{"compound": "complexation of aqueous [Hf(C6H4O2)(OH)2(H2O)2] by C6H6O2 to form [Hf(C6H4O2)2(H2O)3] with loss of H2O", "system": "ligand, in any protonation state: catecholate", "method": "r2SCAN-D4/SMD//B3LYP-D4 with 12 explicit outer waters", "remark": "not checked against measurements, and ωB97M-V/SMD's mean absolute error on binding constants is 2.5 log units", "decimal logarithm of the equilibrium constant K at 25 °C": 6.7}
{"compound": "complexation of aqueous [Zr(OH)4(H2O)2] by C3H7NO2 to form [Zr(C3H7NO2)(OH)4(H2O)] with loss of H2O", "system": "ligand, in any protonation state: β-alaninate", "method": "PBE0-D3(BJ)/SMD//B3LYP-D4 with no outer waters", "remark": "not checked against measurements, and ωB97M-V/SMD's mean absolute error on binding constants is 9.3 log units", "decimal logarithm of the equilibrium constant K at 25 °C": 3.4}
{"compound": "ligand exchange between [TeO(C2H3O2)(OH)4]⁻ and C2H4O2 yielding [TeO(C2H3O2)2(OH)3]⁻ and H2O in aqueous solution", "system": "ligand, in any protonation state: acetate", "method": "PBE0-D3(BJ)/SMD//B3LYP-D4 with 12 explicit outer waters", "remark": "not checked against measurements, and ωB97M-V/SMD's mean absolute error on binding constants is 2.5 log units", "decimal logarithm of the equilibrium constant K at 25 °C": -4.0}
{"compound": "complexation of aqueous [TaO(OH)3(H2O)2] by C5H9NO4 to form [Ta(C5H8NO4)(OH)4(H2O)] with loss of H2O", "system": "ligand, in any protonation state: L-glutamate", "method": "ωB97M-V/SMD//B3LYP-D4 with 12 explicit outer waters", "remark": "not checked against measurements, and ωB97M-V/SMD's mean absolute error on binding constants is 2.5 log units", "decimal logarithm of the equilibrium constant K at 25 °C": 1.4, "standard free energy of reaction (ΔG°_r, 25 °C) [kJ mol⁻¹]": -7.9}
{"compound": "reaction of aqueous Ge(OH)4 with C6H5NO2 to form Ge(C6H4NO2)(OH)3(H2O)", "system": "ligand, in any protonation state: picolinate", "method": "LC-ωPBE-D3(BJ)/SMD//B3LYP-D4 with no outer waters", "remark": "not checked against measurements, and ωB97M-V/SMD's mean absolute error on binding constants is 9.3 log units", "decimal logarithm of the equilibrium constant K at 25 °C": -2.7}
{"compound": "aqueous conversion of [Mo(OH)4(H2O)2] and C6H6O2 into [Mo(C6H4O2)(OH)2(H2O)2] with elimination of 2 H2O", "system": "ligand, in any protonation state: catecholate", "method": "r2SCAN-D4/SMD//B3LYP-D4 with no outer waters", "remark": "not checked against measurements, and ωB97M-V/SMD's mean absolute error on binding constants is 9.3 log units", "decimal logarithm of the equilibrium constant K at 25 °C": 8.9}
{"compound": "reaction of aqueous MoO(OH)3(H2O) with H3PO4 to form MoO(H2PO4)(OH)2(H2O)2", "system": "ligand, in any protonation state: phosphate", "method": "r2SCAN-D4/SMD//B3LYP-D4 with 12 explicit outer waters", "remark": "not checked against measurements, and ωB97M-V/SMD's mean absolute error on binding constants is 2.5 log units", "decimal logarithm of the equilibrium constant K at 25 °C": 1.6}
{"compound": "aqueous 1:1 reaction between [Ge(C2O4)2(OH)2]²⁻ and neutral C2H2O4 yielding [Ge(C2O4)3]²⁻ with loss of 2 H2O", "system": "ligand, in any protonation state: oxalate", "method": "LC-ωPBE-D3(BJ)/SMD//B3LYP-D4 with no outer waters", "remark": "not checked against measurements, and ωB97M-V/SMD's mean absolute error on binding constants is 9.3 log units", "decimal logarithm of the equilibrium constant K at 25 °C": 9.5}
{"compound": "aqueous conversion of [TeO(OH)2(H2O)] and C4H6O6 into [Te(C4H4O6)(OH)2] with elimination of 2 H2O", "system": "ligand, in any protonation state: L-tartrate", "method": "LC-ωPBE-D3(BJ)/SMD//B3LYP-D4 with no outer waters", "remark": "not checked against measurements, and ωB97M-V/SMD's mean absolute error on binding constants is 9.3 log units", "decimal logarithm of the equilibrium constant K at 25 °C": 7.2}
{"compound": "complexation of aqueous [CrO2(OH)2] by C3H4O4 to form [CrO2(C3H3O4)(OH)] with loss of H2O", "system": "ligand, in any protonation state: malonate", "method": "LC-ωPBE-D3(BJ)/SMD//B3LYP-D4 with no outer waters", "remark": "not checked against measurements, and ωB97M-V/SMD's mean absolute error on binding constants is 9.3 log units", "decimal logarithm of the equilibrium constant K at 25 °C": -4.7}
{"compound": "aqueous ligand exchange reaction [Hf(HPO4)(OH)4(H2O)]²⁻ + H3PO4 → [Hf(HPO4)(H2PO4)(OH)3(H2O)]²⁻ + H2O", "system": "ligand, in any protonation state: phosphate", "method": "r2SCAN-D4/SMD//B3LYP-D4 with no outer waters", "remark": "not checked against measurements, and ωB97M-V/SMD's mean absolute error on binding constants is 9.3 log units", "decimal logarithm of the equilibrium constant K at 25 °C": 14.4}
{"compound": "the aqueous equilibrium [TiO(OH)4]²⁻ + C2H6O2 ⇌ [TiO(C2H4O2)(OH)2]²⁻ + 2 H2O", "system": "ligand, in any protonation state: ethylene glycol", "method": "ωB97M-V/SMD//B3LYP-D4 with 12 explicit outer waters plus a DLPNO-CCSD(T) correction found without them", "remark": "not checked against measurements, and ωB97M-V/SMD's mean absolute error on binding constants is 2.5 log units", "decimal logarithm of the equilibrium constant K at 25 °C": 5.0}